Simulation summary

tetragonal HfZrCu in #107; DFT (PBEsol) (remark: without LO-TO splitting); highest optical phonon frequency at Γ 192 cm^-1
cubic Ti2MoAl in #225, point defect Vac_Ti^×, 32 atoms/cell; DFT (PBE); density of states within about 0.4 eV of the Fermi energy 0.758 states/eV per atom
orthorhombic Hf2ZrC3 in #71, (001) facet, 9.8-Å-thick slab; r2SCAN meta-GGA (remark: doubtful: it includes the strain energy of another functional's geometry); surface energy σ 3.93 J m⁻²
monoclinic Zr2SSe3 in #8, 2D sheet, 1L; DFT-LDA (remark: doubtful: it includes the strain energy of another functional's geometry); E_form -1.36 eV per atom
InC in Fm-3m, neutral In interstitial, 32-atom cell; r2SCAN meta-GGA; density of states within about 0.4 eV of the Fermi energy 0.475 states/eV per atom
Al6As2PSb3 in Cm; PBE0@PBE; calculated band gap 1.77 eV
monoclinic MgVPO6 in #8; r2SCAN meta-GGA; E_form -2.50 eV per atom
orthorhombic Li3Mg3Ag2 in #38, point defect Cd_Li (site 1 of 2), 1-in-12 replacement; DFT (PBE); density of states within about 0.4 eV of the Fermi energy 0.353 states/eV per atom